{"formula": "Fe6RuGe", "sg": "P4/mmm", "xc": "DFT-PBEsol", "mass per unit volume [g/cc]": 9.077, "average distance from each atom to its closest neighbor [Å]": 2.472, "cell length a [Å]": 4.033, "c-axis length [Å]": 5.724, "⟨d⟩ from the Ru site to its 8 NNs [Å]": 2.474}